Computed values

Formula, Case, Functional, Remark, n-SBH shift relative to the undoped interface [eV]
Pt in place of Mo at the interface of MoSi2(110) on Si(111), 1.95×10¹⁴ per cm², HSE06 hybrid DFT, another sort of site lies lower; a nearly equal site gives another shift; this method puts another site lower; a lone dopant may differ; an idealized interface; the same calculation in r2SCAN failed its lab check, -0.11
N substituting for O at the Pt(110)/β-Ga2O3(100) interface, 1.89×10¹⁴/cm², HSE06 hybrid DFT, a nearly equal site gives another shift; a coarse k-mesh; an idealized interface; the same calculation in r2SCAN failed its lab check on Si and Ge, 0.38
"Ga-for-Ge substitution at the Al/Ge interface, Al(001) on Ge(001)", 1.55×10¹⁴/cm², r2SCAN meta-GGA, an idealized interface; this method failed its lab check, 0.09
C in place of N at the interface of Pd(001) on GaN(0001), 1.42×10¹⁴ per cm², HSE06 hybrid DFT, a coarse k-mesh; a lone dopant may differ; an idealized interface; the same calculation in r2SCAN failed its lab check on Si and Ge, -0.02
type-B CoSi2(111)/Si(111) contact with Ni dopant on the interfacial Co site, 1.95×10¹⁴/cm², HSE06 hybrid DFT, an idealized interface; the same calculation in r2SCAN failed its lab check, -0.14
tellurium substitution for phosphorus at the TiN(001)/InP(001) interface, 1.43×10¹⁴/cm², HSE06 hybrid DFT, the Fermi level reaches a band edge; a coarse k-mesh; a lone dopant may differ; an idealized interface; the same calculation in r2SCAN failed its lab check on Si and Ge, 0.31
interstitial hydrogen segregated at the TiSi(010)/Si(110) interface, 1.59×10¹⁴/cm², r2SCAN meta-GGA, an idealized interface; this method failed its lab check, 0.06
Pt(001) contact on GaAs(001) with Ga replaced by Mg at the interface, 1.56×10¹⁴/cm², HSE06 hybrid DFT, a coarse k-mesh; an idealized interface; the same calculation in r2SCAN failed its lab check on Si and Ge, 0.43
B_Si at the A-type CoSi2/Si(111) interface, 1.95×10¹⁴/cm², r2SCAN meta-GGA, another sort of site lies lower; a nearly equal site gives another shift; the Fermi level reaches a band edge; a lone dopant may differ; an idealized interface; this method failed its lab check, 0.50
Zr substituting for Mo at the Mo(110)/4H-SiC(0001) interface, 1.22×10¹⁴/cm², HSE06 hybrid DFT, an idealized interface; the same calculation in r2SCAN failed its lab check on Si and Ge, 0.07
"interfacial gallium impurity on silicon lattice sites, Er3Si5(0001) on Si(111)", 0.65×10¹⁴/cm², r2SCAN meta-GGA, a nearly equal site gives another shift; an idealized interface; this method failed its lab check, 0.10
Ga in place of Ge or Si at the interface of NiSi0.5Ge0.5(010) on Si0.5Ge0.5(001), 1.62×10¹⁴ per cm², r2SCAN meta-GGA, the Fermi level reaches a band edge; an idealized interface; this method failed its lab check, 0.02